{"formula": "Ti2ScN3", "sg": "Immm", "xc": "r²SCAN", "mean atoms-in-molecules (AIM) basin volume for Sc [Å^3]": 8.2, "mean atoms-in-molecules (AIM) basin volume for Ti [Å^3]": 7.9, "mean atoms-in-molecules (AIM) basin volume for N [Å^3]": 12.0}
{"formula": "MnCu3Li3O8", "sg": "R-3m", "xc": "r2SCAN+U", "mean atoms-in-molecules (AIM) basin volume for Li [Å^3]": 3.0, "mean atoms-in-molecules (AIM) basin volume for Cu [Å^3]": 7.7, "mean atoms-in-molecules (AIM) basin volume for Mn [Å^3]": 6.4, "mean atoms-in-molecules (AIM) basin volume for O [Å^3]": 12.4}
{"formula": "La2IrCu", "sg": "P21/m", "xc": "r²SCAN", "mean atoms-in-molecules (AIM) basin volume for La [Å^3]": 23.4, "mean atoms-in-molecules (AIM) basin volume for Ir [Å^3]": 29.5, "mean atoms-in-molecules (AIM) basin volume for Cu [Å^3]": 21.5}
{"formula": "ZnAgLa3", "sg": "Cmcm", "xc": "r²SCAN", "mean atoms-in-molecules (AIM) basin volume for La [Å^3]": 29.1, "mean atoms-in-molecules (AIM) basin volume for Ag [Å^3]": 31.1, "mean atoms-in-molecules (AIM) basin volume for Zn [Å^3]": 28.8}
{"formula": "RhPtSe4", "sg": "P2/m", "xc": "r2SCAN+rVV10", "mean atoms-in-molecules (AIM) basin volume for Pt [Å^3]": 17.9, "mean atoms-in-molecules (AIM) basin volume for Rh [Å^3]": 15.4, "mean atoms-in-molecules (AIM) basin volume for Se [Å^3]": 21.5}
{"formula": "PtRu2Ta", "sg": "P4/mmm", "xc": "r²SCAN", "mean atoms-in-molecules (AIM) basin volume for Ta [Å^3]": 11.9, "mean atoms-in-molecules (AIM) basin volume for Ru [Å^3]": 14.8, "mean atoms-in-molecules (AIM) basin volume for Pt [Å^3]": 17.4}
{"formula": "Au2Ag2Sb", "sg": "P4/mbm", "xc": "r²SCAN", "mean atoms-in-molecules (AIM) basin volume for Ag [Å^3]": 16.7, "mean atoms-in-molecules (AIM) basin volume for Au [Å^3]": 20.8, "mean atoms-in-molecules (AIM) basin volume for Sb [Å^3]": 24.1}
{"formula": "Cu2NiPSe4", "sg": "P1", "xc": "r²SCAN", "mean atoms-in-molecules (AIM) basin volume for Cu [Å^3]": 14.8, "mean atoms-in-molecules (AIM) basin volume for Ni [Å^3]": 14.3, "mean atoms-in-molecules (AIM) basin volume for P [Å^3]": 17.0, "mean atoms-in-molecules (AIM) basin volume for Se [Å^3]": 25.2}
{"formula": "C6H18CoHgN4S5Sb2", "sg": "P-1", "xc": "r2SCAN+rVV10", "mean atoms-in-molecules (AIM) basin volume for S [Å^3]": 30.3}
{"formula": "Cs2Pu3O14Se2", "sg": "P-1", "xc": "r2SCAN+U", "mean atoms-in-molecules (AIM) basin volume for Cs [Å^3]": 37.2, "mean atoms-in-molecules (AIM) basin volume for Pu [Å^3]": 14.1, "mean atoms-in-molecules (AIM) basin volume for Se [Å^3]": 18.6, "mean atoms-in-molecules (AIM) basin volume for O [Å^3]": 16.0}
{"formula": "ordered Cs0.2K0.8Cl", "sg": "Immm", "xc": "r2SCAN+rVV10", "mean atoms-in-molecules (AIM) basin volume for Cs [Å^3]": 37.3, "mean atoms-in-molecules (AIM) basin volume for K [Å^3]": 22.0, "mean atoms-in-molecules (AIM) basin volume for Cl [Å^3]": 39.8}
{"formula": "IrScGe", "sg": "P4/nmm", "xc": "r²SCAN", "mean atoms-in-molecules (AIM) basin volume for Sc [Å^3]": 11.6, "mean atoms-in-molecules (AIM) basin volume for Ir [Å^3]": 19.4, "mean atoms-in-molecules (AIM) basin volume for Ge [Å^3]": 21.8}
{"formula": "VAgTeO5", "sg": "P21/c", "xc": "r²SCAN", "mean atoms-in-molecules (AIM) basin volume for Ag [Å^3]": 18.1, "mean atoms-in-molecules (AIM) basin volume for V [Å^3]": 7.6, "mean atoms-in-molecules (AIM) basin volume for Te [Å^3]": 15.5, "mean atoms-in-molecules (AIM) basin volume for O [Å^3]": 14.0}
{"formula": "InPt8Pd2", "sg": "C2/m", "xc": "r²SCAN", "mean atoms-in-molecules (AIM) basin volume for Pd [Å^3]": 14.0, "mean atoms-in-molecules (AIM) basin volume for Pt [Å^3]": 16.3, "mean atoms-in-molecules (AIM) basin volume for In [Å^3]": 12.3}
{"formula": "C10H11F4N3O6", "sg": "C2", "xc": "r2SCAN+rVV10", "mean atoms-in-molecules (AIM) basin volume for C [Å^3]": 6.4, "mean atoms-in-molecules (AIM) basin volume for H [Å^3]": 3.5, "mean atoms-in-molecules (AIM) basin volume for O [Å^3]": 16.4, "mean atoms-in-molecules (AIM) basin volume for N [Å^3]": 13.8, "mean atoms-in-molecules (AIM) basin volume for F [Å^3]": 14.3}
{"formula": "ScCe3Tl3S8", "sg": "R-3m", "xc": "r2SCAN+rVV10", "mean atoms-in-molecules (AIM) basin volume for Tl [Å^3]": 31.2, "mean atoms-in-molecules (AIM) basin volume for Ce [Å^3]": 19.6, "mean atoms-in-molecules (AIM) basin volume for Sc [Å^3]": 10.5, "mean atoms-in-molecules (AIM) basin volume for S [Å^3]": 31.0}
{"formula": "SnPt4Ba2Sb3", "sg": "P-4m2", "xc": "r²SCAN", "mean atoms-in-molecules (AIM) basin volume for Ba [Å^3]": 25.2, "mean atoms-in-molecules (AIM) basin volume for Pt [Å^3]": 25.5, "mean atoms-in-molecules (AIM) basin volume for Sn [Å^3]": 21.1, "mean atoms-in-molecules (AIM) basin volume for Sb [Å^3]": 23.0}
{"formula": "CeMn2I8", "sg": "C2/m", "xc": "r2SCAN+U+rVV10", "mean atoms-in-molecules (AIM) basin volume for Ce [Å^3]": 20.4, "mean atoms-in-molecules (AIM) basin volume for Mn [Å^3]": 16.1, "mean atoms-in-molecules (AIM) basin volume for I [Å^3]": 52.6}
{"formula": "Mg4ScLa", "sg": "F-43m", "xc": "r²SCAN", "mean atoms-in-molecules (AIM) basin volume for La [Å^3]": 30.8, "mean atoms-in-molecules (AIM) basin volume for Sc [Å^3]": 20.6, "mean atoms-in-molecules (AIM) basin volume for Mg [Å^3]": 20.7}
{"formula": "NiHf4Si", "sg": "P4/mcc", "xc": "r²SCAN", "mean atoms-in-molecules (AIM) basin volume for Hf [Å^3]": 17.7, "mean atoms-in-molecules (AIM) basin volume for Ni [Å^3]": 17.9, "mean atoms-in-molecules (AIM) basin volume for Si [Å^3]": 20.6}
{"formula": "V2Cr2GaSe8", "sg": "Imm2", "xc": "r²SCAN", "mean atoms-in-molecules (AIM) basin volume for Ga [Å^3]": 15.0, "mean atoms-in-molecules (AIM) basin volume for Cr [Å^3]": 10.6, "mean atoms-in-molecules (AIM) basin volume for V [Å^3]": 10.4, "mean atoms-in-molecules (AIM) basin volume for Se [Å^3]": 27.7}
{"formula": "Bi2PuLi2Na", "sg": "P-3m1", "xc": "r2SCAN+rVV10", "mean atoms-in-molecules (AIM) basin volume for Na [Å^3]": 9.7, "mean atoms-in-molecules (AIM) basin volume for Li [Å^3]": 4.0, "mean atoms-in-molecules (AIM) basin volume for Pu [Å^3]": 25.8, "mean atoms-in-molecules (AIM) basin volume for Bi [Å^3]": 52.4}
{"formula": "HfCr2CaO6", "sg": "R3", "xc": "r2SCAN+U", "mean atoms-in-molecules (AIM) basin volume for Ca [Å^3]": 11.2, "mean atoms-in-molecules (AIM) basin volume for Cr [Å^3]": 7.8, "mean atoms-in-molecules (AIM) basin volume for Hf [Å^3]": 10.4, "mean atoms-in-molecules (AIM) basin volume for O [Å^3]": 12.3}
{"formula": "AcCo3Tl2F12", "sg": "R-3", "xc": "r2SCAN+U", "mean atoms-in-molecules (AIM) basin volume for Tl [Å^3]": 30.3, "mean atoms-in-molecules (AIM) basin volume for Co [Å^3]": 8.5, "mean atoms-in-molecules (AIM) basin volume for Ac [Å^3]": 19.4, "mean atoms-in-molecules (AIM) basin volume for F [Å^3]": 14.1}